DFT results

| crystal | space group | case | theory | remark | result |
|---|---|---|---|---|---|
| antipolar orthorhombic Pbca ZrO2 with an uncompensated oxygen-vacancy concentration of 3.12% of O sites | - | in-plane lattice fixed to that of the (001)-oriented polar phase under -2% biaxial strain, own lowest-energy orientation, Zr32O62 supercell | GGA-PBEsol | not checked against measurements | pseudocubic short-axis length 4.951 Å; median of the three pseudocubic lattice parameters 5.149 Å; longest pseudocubic lattice parameter 5.247 Å |
| gas-phase oxidative addition RhCp + HF → RhHCpF | - | - | r2SCAN-D4//ωB97X-D3(BJ) | the same calculation in ωB97M-V missed its lab check on transition metals' reaction enthalpies | enthalpy change of the reaction at 298 K -157.6 kJ/mol |
| gaseous Cr(O)Et2 | - | name: diethyloxochromium | ωB97M-V//ωB97X-D3(BJ) | not checked against measurements | adiabatic electron affinity EA_ad 1.69 eV |
| otherwise H-saturated 3C-SiC(001)-2×1 slab | - | reaction CH3* → CH3(g) (desorption of a radical) at a surface Si atom, neighbouring Si site occupied by H, cell area 1.52 nm² | ωB97M-V//r2SCAN+rVV10 | not checked against measurements | desorption energy 3.83 eV |
| ordered In0.25Al0.75P | P-43m | Ni(i), alloy with an ordered atomic arrangement | r2SCAN with HSE06 band edges | a lower state may be missing | lowest stable net charge 0.00 e |
| AlN | - | V(N)-H(i) complex, charge -2, Cs symmetry, local vibrational mode: the highest of 3 | HSE06 at r2SCAN's lattice | - | harmonic vibrational frequency 2092 1/cm |
| Si | Fd-3m | Ar interstitial at the perfect 60° dislocation, Burgers vector 1/2⟨110⟩, line along ⟨110⟩, glide plane (111), core structure: glide set, with a 5/7 ring and its core atoms paired along the line, one defect per 15.4 Å of line | r²SCAN | this method missed its lab check | defect–dislocation binding energy at E_F = E_V + 0.21 eV, positive for attraction 4.91 eV; defect–dislocation binding energy at E_F = E_V + 0.34 eV, positive for attraction 4.91 eV |
| amorphous InGaZnO_x (In/Ga/Zn molar ratio 1/1/4) | - | O atom (bonded to 1 Ga and 3 Zn; 3.37 Å from the defect) at an O vacancy (charge +2; the missing O was bonded to 1 Ga and 3 Zn; nearest metals Ga at 1.8 Å, Zn at 2.0 Å, Zn at 2.3 Å, Zn at 2.5 Å and Ga at 2.9 Å) | HSE06 on r2SCAN geometries | such values missed their lab check; a learned potential made the glass | ¹⁷O quadrupole coupling C_Q (eQV_zz/h) -1.97 MHz |
| reaction Ni(iPr-amd)2* → Ni(CH3CH(CH2)NC(CH3)NCH(CH3)CH3)(iPr-amd)* + H* on Al/Ni-terminated NiAl(110) precovered with 8.5 H per nm² | - | 1.64 nm² cell, iPr-amd: N,N'-diisopropylacetamidinate | harmonic transition-state theory on r2SCAN+rVV10//rev-vdW-DF2 | the same calculation in rev-vdW-DF2 missed its lab check on clean surfaces' barriers; the barrier may be too low, as DFT didn't follow the whole path; any barrier to entering the layer is left out; may be too fast, as any rise to the separated fragments isn't counted | log₁₀ of the reaction probability per gas-surface collision at 300 °C, without blocking by the layer -4.3 |
| Nb2O5 in the amorphous state | - | reaction Nb-O + H2S → Nb-SH + H-O of one molecule with one Nb-O bond, product state for one 2.01 Å Nb–O bond chosen for a low-energy transition state, attacked Nb bonded to 5 O, leaving O bonded to 2 Nb with a bond angle of 151° | r2SCAN+rVV10 | a learned potential made the glass; other bonds change too; the attacked bond doesn't fully break | net Bader charge of the niobium atom under attack 2.80 e; Bader effective charge of the departing O atom -1.23 e; Bader charge of the sulfur from the molecule -0.48 e; transferred-H Bader charge 0.64 e |
| bare RuAl(110) | - | ordered monolayer of the sulfonic acid C8H18O3S (R-SO3H → RSO3* + ½ H2, R = octyl), 3.19 molecules per nm², 2 per cell | optB88-vdW on rev-vdW-DF2 geometries | not checked against measurements; r2SCAN+rVV10's magnetism here may be an artefact | ΔE_rxn per molecule (vs uncoated surface + gas, negative if favourable) -2.50 eV |
| GaP | - | Cd(Ga)-H(i) complex, charge -1, spin 1/2, about C3v symmetry, nucleus: Ga with 4 P at 2.33 to 2.37 Å, 7.75 Å from the atom with the most spin, mean of 3 alike | PBEsol on HSE06 geometries | this charge is never the stable one; the isotropic part lacks core polarization | ⁶⁹Ga isotropic hyperfine coupling 45.1 MHz; axial hyperfine coupling constant b of ⁶⁹Ga (with A∥ = a + 2b) 1.50 MHz |
| HfN | Fm-3m | Ir on Hf's site, rich limits set by the pure elements or spontaneous vacancies, ignoring other compounds | r²SCAN | not checked against measurements | Ir impurity formation energy in the Hf-rich limit, referenced to bulk Ir 4.28 eV; Ir impurity formation energy in the N-rich limit, referenced to bulk Ir 3.40 eV |
| ordered Hf0.5Zr0.5O2 | Pc | La(Zr)-La(Zr) complex, polar orthorhombic phase, Hf and Zr in alternate (001) planes, charge -1, spin 1/2, about C1 symmetry, nucleus: O with 1 O at 2.06 Å, 1 Hf at 2.08 Å, 1 Zr at 2.12 Å and 1 La at 2.30 Å, with the most spin | r2SCAN on HSE06 geometries | this charge is never the stable one; in a test radical the isotropic part was over 25% off the all-electron value | Fermi contact hyperfine coupling a_iso of ¹⁷O -83.8 MHz; anisotropic ¹⁷O hyperfine coupling constant b (A∥ = a + 2b) -80.9 MHz |
| antipolar orthorhombic (Pbca) HfO2 doped with 3.12 cat.% Be, charge-compensated by oxygen vacancies on 1.56% of the O sites | - | ε_xx = ε_yy = +2% referred to the polar phase's (001) plane, this phase's own lowest-energy orientation, one SQS realization, Hf31BeO63 | r2SCAN+rVV10 | not checked against measurements | pseudocubic short-axis length 4.917 Å; median of the three pseudocubic lattice parameters 5.133 Å; longest pseudocubic lattice parameter 5.336 Å |
| c-BN | - | Mg(B)-H(i) complex, charge +1, spin 1/2, about Cs symmetry, nucleus: Mg with 4 N at 1.83 to 1.86 Å, part of the defect, 1.86 Å from the atom with the most spin | HSE | probably depends on the cell's size; the isotropic part lacks core polarization | ²⁵Mg principal hyperfine coupling constant of smallest magnitude 3.69 MHz; principal value of A(²⁵Mg) with the second-largest magnitude 12.5 MHz; ²⁵Mg HFC principal component A_ii (largest in magnitude) 12.7 MHz |
| SiO2 on Si(110) | - | Si dangling bond (backed by three O) with added OH (charge 0; 4.5 Å into the amorphous SiO2 from the interface; nearest its centre are O at 0.5 Å, H at 1.0 Å and Si at 1.3 Å) in a stack | PBEsol on HSE06 geometries | atoms' shifts narrowly missed their lab check; one small model of the interface | initial-state Si 2p binding energy shift due to the defect, for a single atom 1.3 Å from the defect centre 0.13 eV; initial-state O 1s binding energy shift due to the defect, for a single atom 2.2 Å from the defect centre -0.04 eV; initial-state O 1s binding energy shift due to the defect, for a single atom 2.4 Å from the defect centre -0.12 eV; initial-state O 1s binding energy shift due to the defect, for a single atom 2.5 Å from the defect centre -0.12 eV; initial-state O 1s binding energy shift due to the defect, for a single atom 2.7 Å from the defect centre 0.43 eV; initial-state O 1s binding energy shift due to the defect, for a single atom 3.2 Å from the defect centre -0.16 eV |
| alpha-quartz SiO2 | P3221 | Zr(Si)-Cu(i) complex, charge +1, atom: Cu with 4 O at 2.03 to 2.14 Å, part of the defect | HSE06 ΔSCF on r2SCAN geometries | such values missed their lab check, which had only other elements | Cu 2p core-level binding energy shift relative to interstitial Cu in charge state +1 -0.35 eV |
| TiSi2 | Fddd | isolated 2.98 nm thick (001) slab, short axis a, long axis c, 14 layers of atoms, ordered N adsorption on the top surface only, areal density 5.1 at./nm², temperature 300 K, transport direction [100] | r²SCAN | not checked against measurements; magnetic here, unlike the bulk, perhaps spuriously; functionals differ widely on its moments | ballistic-limit G/W (chemical potential shift Δμ = -0.2 eV) 23.8 G₀/nm; ballistic-limit G/W (chemical potential shift Δμ = -0.1 eV) 21.7 G₀/nm; ballistic-limit G/W (chemical potential shift Δμ = +0.1 eV) 19.4 G₀/nm; ballistic-limit G/W (chemical potential shift Δμ = +0.2 eV) 19.3 G₀/nm |
| HfO2 | Pca21 | Mg(Hf)-N(O) complex, charge +2, at a 3-fold site of O, C1 symmetry, local vibrational mode: the highest of 2 | PBEsol at r2SCAN's lattice | its lab check passed, but had no case like this | harmonic vibrational frequency 1115 1/cm |
| the reactant complex of the gas-phase protolysis ScBr3 + (CH3)2NNH2 → Sc(CH3N(CH3)NH)Br2 + HBr | - | singlet | ωB97X-D3(BJ) | - | d(Sc–Br) for the bond broken by the reaction 2.48 Å; Mayer bond order of the reaction's scissile Sc–Br bond 0.94; d(H–N) for the bond broken by the reaction 1.02 Å; Mayer bond order of the reaction's scissile H–N bond 0.94; Sc–N distance (bond formed in the reaction) 2.21 Å; MBO of the Sc–N bond that forms in the reaction 0.68 |
| Al_W substitutional defect at the coincidence-site interface of tetragonal-phase WSi2(110) and Ta-terminated WC-structured TaN(0001) | - | areal solute density 1/0.71 nm⁻², commensurate 4:9 surface cells, θ = 0.2°, ε(TaN) = 3.1%, 2.3% | r²SCAN | this method missed its lab check; an idealized interface, with no sites tried inside the TaN; the host has moments that may be an artifact; the conductor would break within itself first | ΔW_sep per solute atom (Rice-Wang), solute on the WSi2 fracture surface, negative for embrittlement -1.24 eV; W_sep(segregated) − W_sep(clean) per unit area, solute on the WSi2 fracture surface -0.28 J/m² |
| Cl-doped cubic ZnS (F-43m) with 1.56% of the S sites substituted (4.0×10²⁰ cm⁻³) | - | periodic dopants in charge state q = 0, undoped lattice parameters from r2SCAN, w/o SOC | r²SCAN | the same calculation in HSE06 missed its lab check | absorption-edge blueshift of the pristine host in the rigid-band approximation (RBA) at equivalent electron doping 0.794 eV; optical mass m_opt of the unperturbed host bands filled to the same electron concentration 0.360 m0; ħω_p (unscreened, undoped host in the RBA, equal electron density) 1.24 eV |
| elementary step CH2C* + * → CHC* + H* on Ir(100) | - | - | optB88-vdW//rev-vdW-DF2 | not checked against measurements | reaction energy at infinite separation of the adsorbed species -0.30 eV |